Relaxed structures from a DFT study of the aqueous cleavage of the Ge-O bond of Ge(OH)3-OSiH3 (a cluster model of SiGe's oxide) by F⁻; 6 further explicit waters

They can include metastable forms and fragments. Learned potentials proposed many of the starting structures.

The reactants' complex (1 F, 1 Ge, 18 H, 10 O and 1 Si atoms, charge -1, singlet), relaxed in B3LYP-D4 in a continuum of water:
31
pbc="F F F"
O -0.413 1.9 -0.317
Ge 0.837 1.076 0.631
O 0.62 -0.683 0.7
O 2.422 1.491 -0.016
O 0.84 1.705 2.29
Si 0.503 1.074 3.779
F -1.746 -1.51 0.116
O 1.925 -1.947 -1.453
O -0.196 0.907 -2.956
O 2.464 0.58 -2.583
O -0.771 -1.745 -2.365
O -2.81 0.854 0.211
O -2.325 -2.226 2.604
H -1.336 1.573 -0.105
H -0.315 -0.984 0.488
H 2.513 1.203 -0.962
H -0.801 0.363 3.768
H 0.444 2.207 4.73
H 1.564 0.125 4.197
H 1.562 -1.564 -0.624
H 2.264 -1.162 -1.932
H -0.332 1.344 -2.087
H -0.472 -0.029 -2.795
H 1.521 0.751 -2.853
H 3.026 0.952 -3.279
H -1.201 -1.69 -1.476
H 0.167 -1.944 -2.151
H -3.431 0.968 -0.524
H -2.491 -0.088 0.147
H -1.918 -1.531 3.142
H -2.113 -1.971 1.672

The products' complex (1 F, 1 Ge, 18 H, 10 O and 1 Si atoms, charge -1, singlet), relaxed in B3LYP-D4 in a continuum of water:
31
pbc="F F F"
O -1.188 0.623 -1.08
Ge -0.607 -1.156 -0.808
O -2.301 -1.754 -1.008
O 0.041 -0.797 0.829
O -2.599 1.66 0.879
Si -3.739 0.746 1.651
F -0.034 -2.931 -0.577
O 4.194 -0.998 -0.026
O 0.505 -1.035 -2.246
O 2.66 0.587 -1.786
O 0.094 1.831 1.764
O 2.281 -1.982 1.769
O 0.813 2.487 -0.845
H 1.587 1.963 -1.145
H -2.312 -2.721 -0.931
H 0.021 0.152 1.099
H -4.333 1.607 2.701
H -3.136 -0.456 2.284
H -4.801 0.301 0.713
H 3.675 -0.438 -0.642
H -1.659 0.707 -1.923
H 0.9 -1.907 -2.411
H -2.112 1.254 0.098
H 1.896 0.001 -2.023
H 3.106 0.781 -2.624
H -0.872 1.94 1.647
H 0.47 2.188 0.926
H 2.414 -1.632 2.663
H 1.444 -1.555 1.449
H 0.06 1.871 -1.015
H 3.532 -1.339 0.618

An intermediate (1 F, 1 Ge, 18 H, 10 O and 1 Si atoms, charge -1, singlet), relaxed in B3LYP-D4 in a continuum of water:
31
pbc="F F F"
O -0.008 -1.034 1.76
Ge 1.533 -0.837 0.85
O 2.719 -2.2 0.819
O 1.971 0.766 0.112
O 0.79 -1.402 -0.791
Si 0.873 -2.826 -1.592
F 2.302 -0.192 2.425
O 0.621 2.948 0.917
O -2.888 0.541 -0.016
O -0.047 3.095 -1.755
O -1.335 1.371 2.158
O -0.938 0.451 -1.949
O -2.317 -2.06 0.625
H -2.328 -2.584 -0.19
H 3.281 -2.162 1.609
H 1.743 0.752 -0.832
H 0.549 -3.983 -0.716
H -0.124 -2.786 -2.694
H 2.213 -3.06 -2.193
H 1.182 3.597 1.367
H -0.715 -1.471 1.228
H -2.404 0.923 0.754
H -2.221 0.557 -0.748
H 0.152 3.187 -0.794
H -0.818 3.662 -1.908
H -0.695 2.026 1.801
H -0.839 0.52 2.117
H -0.287 -0.161 -1.535
H -0.545 1.352 -1.896
H -2.628 -1.159 0.354
H 1.207 2.171 0.713
